Calculated properties

layer of atomic F on the stepped Mo(321) surface, 5.4 F atoms per nm² by RPBE on rescaled rev-vdW-DF2 geometries (remark: the same calculation in rev-vdW-DF2 missed its lab check on pure metals) → mean adsorption energy per F atom (F taken from gaseous HF minus ½ H2, negative if exothermic) -1.66 eV